Simulation summary

Calculations on Pd1 Si4 Zr4 (space group C2/m) with PET-OMat-S (machine-learned potential) yield a ΔEf of -0.95 eV atom⁻¹. With hybrid DFT (HSE06), we obtain for Pb2Sn2TeSSe2 (space group Cm) (remark: doubtful: it includes the strain energy of another functional's geometry) a ΔEf of -0.43 eV atom⁻¹. With DFT-PBEsol, we obtain for ordered Mg0.25Cd0.75Te0.25Se0.75 (space group Cm) a ΔEf of -0.65 eV atom⁻¹. With hybrid DFT (HSE06), we obtain for WNi2Si2 (space group I4/mmm) (remark: doubtful: it includes the strain energy of another functional's geometry) a ΔEf of -0.25 eV atom⁻¹. With DFT-PBEsol, we obtain for Co5 Nb2 Ni4 W1 (space group Pmm2) a ΔEf of -0.20 eV atom⁻¹. Calculations on ordered NiS0.5Se0.5 (space group P-4m2) with DFT (r2SCAN) yield a ΔEf of -0.34 eV atom⁻¹. Calculations on Ag1 Li8 (space group I4/mmm) with BEEF-vdW yield a ΔEf of -0.07 eV atom⁻¹. Calculations on CuGa2Te4 (space group P-42m) with DFT (LDA) (remark: doubtful: it includes the strain energy of another functional's geometry) yield a ΔEf of -0.12 eV atom⁻¹. Calculations on As1 Ga2 In5 Sb6 (space group R3m) with DFT-PBEsol yield a ΔEf of -0.09 eV atom⁻¹. Calculations on In1 Pd6 V1 (space group P4/mmm) with MACE-MPA-0 (machine-learned potential) yield a ΔEf of -0.38 eV atom⁻¹. Calculations on Cr2 In1 O8 Sc1 (space group P-3m1) with DFT-PBEsol yield a ΔEf of -2.09 eV atom⁻¹. Calculations on Ag1 Au4 Ga1 (space group Cmmm) with PET-MAD-S 1.6 (machine-learned potential) yield a ΔEf of -0.04 eV atom⁻¹.